gaseous WCl(OH), name: chloro(hydroxo)tungsten / r2SCAN-D4//ωB97X-D3(BJ) (remark: the singlet is spin-contaminated, so the true gap is probably about twice this; a ground state's spin is unsure) / electronic energy of the singlet relative to the triplet: -0.13 eV
gaseous Ru(NH2)2, name: diamidoruthenium / PBE0-D3(BJ)//ωB97X-D3(BJ) (remark: the singlet is spin-contaminated, so the true gap is probably about twice this; a ground state's spin is unsure) / electronic energy of the singlet relative to the triplet: 0.26 eV
gaseous B(SiH3)2⁻, triplet, anion of: bis(silyl)boron / B2GP-PLYP-D3(BJ)//ωB97X-D3(BJ) (remark: the singlet is spin-contaminated, so the true gap is probably about twice this) / electronic energy of the singlet relative to the triplet: 0.24 eV
gaseous WOF⁺, triplet, cation of: fluorooxotungsten / PBE0-D3(BJ)//ωB97X-D3(BJ) (remark: the singlet is spin-contaminated, so the true gap is probably about twice this) / electronic energy of the singlet relative to the triplet: 0.34 eV
gaseous ReOF, name: fluorooxorhenium / PBE0-D3(BJ)//ωB97X-D3(BJ) (remark: the singlet is spin-contaminated, so the true gap is probably about twice this) / electronic energy of the singlet relative to the triplet: 0.38 eV
gaseous Se(OEt)⁺, triplet, cation of: ethoxoselenium / PBE0-D3(BJ)//ωB97X-D3(BJ) (remark: the singlet is spin-contaminated, so the true gap is probably about twice this) / electronic energy of the singlet relative to the triplet: 0.25 eV
gaseous MoCl3(NH2), name: amidotrichloromolybdenum / ωB97M-V//ωB97X-D3(BJ) (remark: the singlet is spin-contaminated, so the true gap is probably about twice this) / electronic energy of the singlet relative to the triplet: 0.26 eV
gaseous GeH⁻, triplet, anion of: germylidyne radical / r2SCAN-D4//ωB97X-D3(BJ) (remark: the singlet is spin-contaminated, so the true gap is probably about twice this) / electronic energy of the singlet relative to the triplet: 0.20 eV
gaseous PdOF⁺, triplet, cation of: fluorooxopalladium / PBE0-D3(BJ)//ωB97X-D3(BJ) (remark: the singlet is spin-contaminated, so the true gap is probably about twice this) / electronic energy of the singlet relative to the triplet: 0.41 eV
gaseous ZrI⁺, triplet, cation of: zirconium monoiodide / PBE0-D3(BJ)//ωB97X-D3(BJ) (remark: the singlet is spin-contaminated, so the true gap is probably about twice this) / electronic energy of the singlet relative to the triplet: 0.21 eV
gaseous IrS3⁻, triplet, anion of: iridium trisulfide / ωB97M-V//ωB97X-D3(BJ) (remark: the singlet is spin-contaminated, so the true gap is probably about twice this) / electronic energy of the singlet relative to the triplet: 0.31 eV
gaseous Ru(C6H6), name: (benzene)ruthenium / B2GP-PLYP-D3(BJ)//ωB97X-D3(BJ) (remark: the singlet is spin-contaminated, so the true gap is probably about twice this) / electronic energy of the singlet relative to the triplet: 0.32 eV
gaseous InS⁺, triplet, cation of: indium monosulfide / r2SCAN-D4//ωB97X-D3(BJ) (remark: the singlet is spin-contaminated, so the true gap is probably about twice this) / electronic energy of the singlet relative to the triplet: 0.25 eV
gaseous TiMe⁻, triplet, anion of: methyltitanium / r2SCAN-D4//ωB97X-D3(BJ) (remark: the singlet is spin-contaminated, so the true gap is probably about twice this) / electronic energy of the singlet relative to the triplet: 0.50 eV
gaseous Ti(NEt2)⁻, triplet, anion of: (diethylamido)titanium / PBE0-D3(BJ)//ωB97X-D3(BJ) (remark: the singlet is spin-contaminated, so the true gap is probably about twice this) / electronic energy of the singlet relative to the triplet: 0.46 eV
gaseous TiCpF, name: (cyclopentadienyl)fluorotitanium / ωB97M-V//ωB97X-D3(BJ) (remark: the singlet is spin-contaminated, so the true gap is probably about twice this) / electronic energy of the singlet relative to the triplet: 0.25 eV